Calculated properties

Fm-3m Al(111) on P6/mmm La10Si8O3(10-10), fit 2
functional: r2SCAN+rVV10
work of separation: 1.80 J/m²
shortest distance across: 2.62 Å
contact potential: 1.11 eV

Cd0.0625Mg0.9375Se0.6875Te0.3125/AlSb on InAs(110)
functional: HSE06 with spin–orbit coupling
remark: this method failed a lab check: barrier for electrons
electron barrier from the first layer into the second: 0.310 eV

Mg2NF(101) with an AgI(110) overlayer, coincidence cell 2
functional: r2SCAN+rVV10
work of separation: 0.577 J/m²
shortest distance across: 2.17 Å
interface dipole: 1.08 eV

RbCaF3(100) with an Au(100) overlayer
functional: r2SCAN+rVV10
remark: this method failed a lab check: work of separation
work of separation: 0.461 J/m²

GaN covered by Ga0.9Hf0.1O1.13N0.28
functional: r2SCAN meta-GGA
remark: a learned potential made the glass
insulator density: 5.48 g/cm³
insulator's optical permittivity: 3.84

TbPO4(100) with a KNdS2(0001) overlayer
functional: r2SCAN+rVV10
work of separation: 0.212 J/m²
shortest distance across: 2.84 Å
interface dipole: -0.520 eV

Ir2HfSi (Cmcm)
functional: r2SCAN meta-GGA
formation energy: -1.00 eV per atom

BeSe(110) with a HfW2(110) overlayer
functional: r2SCAN+rVV10
remark: this method failed a lab check: work of separation
work of separation: 2.15 J/m²